{"formula": "α-cristobalite SiO2(101) with 4.9 single silanols per nm²", "case": "reaction O-Zr(MeCp)2(OMe)* + NH3 → O-Zr(MeCp)2(NH2)* + MeOH (co-reactant's ligand exchange; following O-H* + Zr(MeCp)2Me(OMe) → O-Zr(MeCp)2(OMe)* + CH4; the grafted Zr is bonded to one O of the surface), 1.63 nm² cell", "xc": "r2SCAN+rVV10", "highest occupied level of the slab (before the step, relative to vacuum) [eV]": -5.47, "lowest unoccupied level of the slab (before the step, relative to vacuum) [eV]": -1.69, "highest occupied level of the slab (after the step, with any gaseous product gone, relative to vacuum) [eV]": -5.58, "lowest unoccupied level of the slab (after the step, with any gaseous product gone, relative to vacuum) [eV]": -1.38}
{"formula": "β-Si3N4(0001) terminated with 6.0 NH2 and 6.0 NH groups per nm²", "case": "reaction N-H* + N-Si(NH2)3* → (N)2Si(NH2)2* + NH3 (condensation; following N-H* + SiCl4 → N-SiCl3* + HCl and then N-SiCl3* + NH3 → N-SiCl2(NH2)* + HCl and then N-SiCl2(NH2)* + NH3 → N-SiCl(NH2)2* + HCl and then N-SiCl(NH2)2* + NH3 → N-Si(NH2)3* + HCl; the grafted Si is bonded to one NH of the surface), 1.50 nm² cell", "xc": "r2SCAN+rVV10", "highest occupied level of the slab (before the step, relative to vacuum) [eV]": -4.33, "lowest unoccupied level of the slab (before the step, relative to vacuum) [eV]": -0.69, "change in the cell's outward dipole (at the transition state, from the surface before the step) [e Å]": 0.40}
{"formula": "otherwise hydrogen-terminated Si(001)-2×1 surface", "case": "reaction GeCl3* + H* → GeCl2* + HCl(g) (elimination from an adsorbed fragment; the group's Cl leaves with the other site's H) at the two atoms of one dimer (Si-GeCl3 and Si-H), 2.36 nm² cell", "xc": "r2SCAN+rVV10", "remark": "its k-points omit Γ, so the gap may be too wide", "highest occupied level of the slab (before the step, relative to vacuum) [eV]": -5.70, "lowest unoccupied level of the slab (before the step, relative to vacuum) [eV]": -3.75}
{"formula": "Ge(100)-2×1 with the dangling bond of every dimer atom saturated by one F", "case": "etch step (*Ge)GeF3 + H2O(g) → *GeH + GeF3(OH)(g) (H2O breaking the last Ge-Ge back bond; once the site has reacted with 2 F2), 1.28 nm² cell", "xc": "r2SCAN+rVV10", "remark": "its k-points omit Γ, so the gap may be too wide", "highest occupied level of the slab (before the step, relative to vacuum) [eV]": -7.50, "lowest unoccupied level of the slab (before the step, relative to vacuum) [eV]": -6.06}
{"formula": "dimerized Si0.5Ge0.5(100)-(2×1) with all dimer atoms singly capped by hydrogen", "case": "etch step (*Ge)GeH3 → *GeH + GeH2(g) (GeH2 leaving; once the site has reacted with 2 H2), 1.22 nm² cell", "xc": "r2SCAN+rVV10", "remark": "its k-points omit Γ, so the gap may be too wide; may include the relief of strain in an etched pit; one random arrangement of the alloy", "highest occupied level of the slab (after the step, with any gaseous product gone, relative to vacuum) [eV]": -5.09, "lowest unoccupied level of the slab (after the step, with any gaseous product gone, relative to vacuum) [eV]": -3.26}
{"formula": "a-InGaZnO4 slab with a surface OH concentration of 6.9 per nm²", "case": "reaction O-H* + GaMe3 → O-GaMe2* + CH4 (first ligand exchange), 1.16 nm² cell", "xc": "r2SCAN+rVV10", "remark": "one patch of a glass that a learned potential made", "highest occupied level of the slab (after the step, with any gaseous product gone, relative to vacuum) [eV]": -6.00, "lowest unoccupied level of the slab (after the step, with any gaseous product gone, relative to vacuum) [eV]": -4.17, "change in the cell's outward dipole (after the step, with any gaseous product gone, from the surface before the step) [e Å]": -0.11}